Computed values

- ligand dissociation step Ru(acac)2* → Ru(acac)* + acac* over Ru(10-15), acac: acetylacetonate: RPBE//rev-vdW-DF2 (remark: this method puts whole depositions too far uphill) reaction energy E_rxn, non-interacting separate adsorbates -0.72 eV
- AlH(CH3)2(ads) + TiBr4(ads) → AlH(CH3)2Br(ads) + TiBr3(ads) on Al-terminated γ-TiAl(110): r²SCAN+rVV10//rev-vdW-DF2 (remark: this method puts whole depositions too far uphill; a bond is so stretched that an adsorbate may be little more than its pieces; the energy of spin polarization is rev-vdW-DF2's; the slab's lower magnetic state isn't used) reaction energy E_rxn, non-interacting separate adsorbates 0.18 eV
- surface reaction AlH3Cl(ads) + MoO2Cl(ads) → MoHO2Cl(ads) + AlH2Cl(ads) on Mo(110): optB88-vdW//rev-vdW-DF2 (remark: this method puts whole depositions too far uphill; a bond is so stretched that an adsorbate may be little more than its pieces) reaction energy E_rxn, non-interacting separate adsorbates -0.30 eV
- reaction Si(CH3)(OC(CH3)(CHC(CH3)(O)))* → acac* + SiCH3* on Co(0001), acac: acetylacetonate: r²SCAN+rVV10//rev-vdW-DF2 (remark: not checked against measurements) reaction energy E_rxn, non-interacting separate adsorbates 0.24 eV
- amorphous WO3 with 4.1 OH/nm² (model of the native oxide on W), reaction MoOCl4 → MoOCl3* + Cl*, 1.46 nm² supercell: optB88-vdW//r²SCAN+rVV10 (remark: not checked against measurements; one patch of a glass that a learned potential made) reaction energy to the adsorbed products, relative to the separated reactants -1.20 eV
- amorphous Al2O3 surface with an OH density of 7.2 nm⁻², reaction OH* + FC6H4NH2 → C6H5FN* + H2O, 1.11 nm² supercell: ωB97M-V//r²SCAN+rVV10 (remark: not checked against measurements; one patch of a glass that a learned potential made; the slab has a lower form) reaction energy to the adsorbed products, relative to the separated reactants -0.38 eV, ΔE, separated reactants → separated products 0.11 eV, energy of the separated products relative to the separated reactants, with surface annealing -0.10 eV, energy cost of desorbing the volatile by-product 0.48 eV
- amorphous SiO2 with 4.1 OH per nm², reaction O-H* + SiH2I2 → O-SiH2I* + HI, 1.45 nm² cell: rev-vdW-DF2//r²SCAN+rVV10 (remark: not checked against measurements; one patch of a glass that a learned potential made; the slab has a lower form) reaction energy to the adsorbed products, relative to the separated reactants -0.58 eV, ΔE, separated reactants → separated products -0.37 eV, energy cost of desorbing the volatile by-product 0.21 eV
- the reaction CHOH* → HCO* + H* on Mo/N-terminated β-Mo2N(001): RPBE//rev-vdW-DF2 (remark: not checked against measurements; the program warned about an electronic state) reaction energy E_rxn, non-interacting separate adsorbates -0.95 eV
- reaction SiF2N(CH3)2* → N(CH3)2* + SiF2* on Si-terminated MnP-type RhSi(011) (axes b < a < c): optB88-vdW//rev-vdW-DF2 (remark: not checked against measurements) reaction energy E_rxn, non-interacting separate adsorbates 0.42 eV
- the reaction CH2NH2* → CHNH2* + H* on Si-terminated tetragonal WSi2(112): rev-vdW-DF2 (remark: not checked against measurements; the surface itself rearranges) reaction energy E_rxn, non-interacting separate adsorbates 0.25 eV
- the reaction Ir(CH3C(O)CHC(CH2)O)(acac)* → Ir(acac)* + CH3C(O)CHC(CH2)O* on Si-terminated IrSi(011) (axes b < a < c), acac: acetylacetonate: optB88-vdW//rev-vdW-DF2 (remark: this method puts whole depositions too far uphill) reaction energy E_rxn, non-interacting separate adsorbates -0.60 eV
- bare GaAs(110), etch step (*AsF)(*F)GaF2 → the surface without it + GaF3(g) (GaF3 leaving; once the site has reacted with 3 F2), 1.35 nm² cell: ωB97M-V//r²SCAN+rVV10 (remark: not checked against measurements) ΔE_rxn including desorption of the products 1.45 eV
- the reaction CH3NH* → CH3N* + H* on Si-terminated hexagonal MoSi2(10-11): rev-vdW-DF2 (remark: not checked against measurements) reaction energy E_rxn, non-interacting separate adsorbates 0.06 eV
- CH2CH(O)CHC* → CHCH(O)CHC* + H* on Ir(111): optB88-vdW//rev-vdW-DF2 (remark: not checked against measurements) reaction energy E_rxn, non-interacting separate adsorbates 0.45 eV
- bare (001) surface of monoclinic ZrO2, etch step HCl(g) → Cl (on 2 Zr) + H (on 1 O) (HCl splitting its H-Cl bond, starting over Zr and O), 1.07 nm² surface cell: rev-vdW-DF2//r²SCAN+rVV10 (remark: not checked against measurements; the surface is metastable, as it has a lower form) relative energy of the product (separated reactants = 0) -1.44 eV
- the reaction HCN* → CN* + H* on Si-terminated TiSi(210) (axes b < c < a): r²SCAN+rVV10//rev-vdW-DF2 (remark: not checked against measurements) reaction energy E_rxn, non-interacting separate adsorbates 0.35 eV